Simulation summary

formula & space group & system & functional & remark & result \\
\hline
Cd$_{29}$Li$_{2}$Sn$_{2}$Te$_{32}$ & P$\bar{4}$m2, tetragonal & interstitial hydrogen & the study of a defect (r²SCAN, against HSE06's band edges, with one trapped carrier's self-interaction removed) & - & ΔE$_{f}$ of the defect at midgap under optimal growth conditions for its formation 1.34 eV \\
N$_{2}$TaTi & P6$_{3}$/mmc, hexagonal & - & r²SCAN & the magnetic order is undecided & net spin moment 0.11 Bohr magnetons per atom \\
Ga(OH)F2 & Pnma & (012) surface & r²SCAN & - & specific surface energy 0.82 J m⁻² \\
CaO3 & Aea2 & (010) surface & r²SCAN+rVV10 & - & specific surface energy 0.82 J m⁻² \\